First-principles data

[SCAN] LuRhPtAu (Pmmm): electronic DOS in a window of about ±0.2 eV centered on the Fermi energy = 0.750 states/eV per atom, Fermi velocity averaged over the Fermi surface = 3.507 10⁵ m/s
[AM05] TiIrRuSn (I-4m2, #119): electronic DOS in a window of about ±0.2 eV centered on the Fermi energy = 0.311 states/eV per atom, Fermi velocity averaged over the Fermi surface = 5.928 10⁵ m/s
[GGA-PBEsol] Sr2AgSi (Amm2, #38): electronic DOS in a window of about ±0.2 eV centered on the Fermi energy = 0.597 states/eV per atom, Fermi velocity averaged over the Fermi surface = 3.310 10⁵ m/s, arithmetic mean of the Voigt and Reuss shear moduli = 18.75 GPa, Young's modulus E in the Hill approximation = 48.17 GPa, unscreened plasma energy averaged over polarisation directions = 2.779 eV, ρ × λ (directional average) = 25.90 10⁻¹⁶ Ω m²
[LDA (VWN)] Ta3MoCo2 (Fmm2, #42): electronic DOS in a window of about ±0.2 eV centered on the Fermi energy = 0.906 states/eV per atom
[GGA-PBEsol] ZnInF6 (R-3), +1.8% shear strain between [0001] and [1-100]: electronic DOS in a window of about ±0.2 eV centered on the Fermi energy = 0.954 states/eV per atom, strain energy Es = 0.470 meV atom⁻¹, σ_shear = 0.601 GPa
[r²SCAN] Pd (Fm-3m, #225): electronic DOS in a window of about ±0.2 eV centered on the Fermi energy = 2.146 states/eV per atom, Fermi velocity averaged over the Fermi surface = 2.937 10⁵ m/s, unscreened plasma energy averaged over polarisation directions = 7.278 eV, ρ × λ (directional average) = 4.473 10⁻¹⁶ Ω m²; vs measured: plasma energy 6.5 eV (crystalline, Drude fit)
[r²SCAN] Nb3W (Pm-3n, #223), sheared by +3.38% between the [001] and [110] axes: electronic DOS in a window of about ±0.2 eV centered on the Fermi energy = 1.145 states/eV per atom, strain energy Es = -0.954 meV atom⁻¹, σ_shear = -0.115 GPa
[AM05] La2MgZnN (P4/mmm, #123), P = 4.5 GPa: electronic DOS in a window of about ±0.2 eV centered on the Fermi energy = 0.671 states/eV per atom
[r²SCAN] ordered ScGa0.5Al1.5 (R-3m, #166): electronic DOS in a window of about ±0.2 eV centered on the Fermi energy = 0.522 states/eV per atom
[rVV10] TaPdTe3S (P3m1): electronic DOS in a window of about ±0.2 eV centered on the Fermi energy = 0.625 states/eV per atom, arithmetic mean of the Voigt and Reuss shear moduli = 17.74 GPa, Young's modulus E in the Hill approximation = 46.38 GPa, c11 = 96.60 GPa, c12 = 28.69 GPa, c13 = 26.00 GPa
[r²SCAN] TiPt5 (Cmmm, #65): electronic DOS in a window of about ±0.2 eV centered on the Fermi energy = 0.780 states/eV per atom
[r²SCAN] Ba2MgIn3 (Cm, #8): electronic DOS in a window of about ±0.2 eV centered on the Fermi energy = 0.484 states/eV per atom
[GGA-PBEsol] TiNiCu2 (P4/nmm, #129): electronic DOS in a window of about ±0.2 eV centered on the Fermi energy = 0.497 states/eV per atom, arithmetic mean of the Voigt and Reuss shear moduli = 46.59 GPa, Young's modulus E in the Hill approximation = 128.1 GPa, c11 = 194.2 GPa, c12 = 185.7 GPa, c13 = 120.2 GPa
[PBEsol+SOC] Zr2LiAu (P4/mmm), on the lattice of Zr2PdAu: electronic DOS in a window of about ±0.2 eV centered on the Fermi energy = 0.974 states/eV per atom, Fermi velocity averaged over the Fermi surface = 3.736 10⁵ m/s
[r²SCAN] Li3ScBi2 (P-3m1): electronic DOS in a window of about ±0.2 eV centered on the Fermi energy = 0.128 states/eV per atom, arithmetic mean of the Voigt and Reuss shear moduli = 30.97 GPa, Young's modulus E in the Hill approximation = 74.86 GPa, c11 = 90.66 GPa, c12 = 21.27 GPa, c13 = 21.33 GPa
[r2SCAN+SOC] MoTiAl2 (P4/mmm): electronic DOS in a window of about ±0.2 eV centered on the Fermi energy = 0.575 states/eV per atom
[rVV10] ZrMoSe4 (C2/m, #12): electronic DOS in a window of about ±0.2 eV centered on the Fermi energy = 0.636 states/eV per atom, near-EF spin polarization = 4.23 %, arithmetic mean of the Voigt and Reuss shear moduli = 23.61 GPa, Young's modulus E in the Hill approximation = 58.12 GPa, maximum site-projected spin moment = 0.560 Bohr magnetons, VRH Poisson's ratio = 0.231
[GGA-PBEsol] TaNbRu4Pt2 (I4/mmm, #139): electronic DOS in a window of about ±0.2 eV centered on the Fermi energy = 0.807 states/eV per atom, arithmetic mean of the Voigt and Reuss shear moduli = 175.7 GPa, Young's modulus E in the Hill approximation = 442.3 GPa, c11 = 555.8 GPa, c12 = 128.8 GPa, c13 = 233.4 GPa
[HSE] Sr3InO (Pm-3m): electronic DOS in a window of about ±0.2 eV centered on the Fermi energy = 0.720 states/eV per atom, c11 = 30.20 GPa, c12 = 46.29 GPa, c44 = 36.77 GPa
[WC] Sr4As (Pm-3m) (remark: doubtful: the average over energy may be far from the value at the Fermi level itself, and can even change the other way): electronic DOS in a window of about ±0.2 eV centered on the Fermi energy = 0.866 states/eV per atom
[LAK] RuPt2Cd (P4/mmm, #123): electronic DOS in a window of about ±0.2 eV centered on the Fermi energy = 0.863 states/eV per atom, Fermi velocity averaged over the Fermi surface = 3.531 10⁵ m/s
[r2SCAN+SOC] LaRh2Zn4 (I4/mmm, #139), in the unit cell of LaRh2Cu4: electronic DOS in a window of about ±0.2 eV centered on the Fermi energy = 0.526 states/eV per atom
[r²SCAN] MgZr2Al (I4/mmm, #139): electronic DOS in a window of about ±0.2 eV centered on the Fermi energy = 0.898 states/eV per atom, Fermi velocity averaged over the Fermi surface = 3.632 10⁵ m/s, unscreened plasma energy averaged over polarisation directions = 4.142 eV, intraband plasma energy for polarisation parallel to the basal plane = 4.699 eV, ωp ∥ c = 2.705 eV, ρ × λ (directional average) = 11.43 10⁻¹⁶ Ω m²
[N12] Pt7Ag (Fm-3m, #225), in the unit cell of Pt7Ni (remark: doubtful): electronic DOS in a window of about ±0.2 eV centered on the Fermi energy = 1.299 states/eV per atom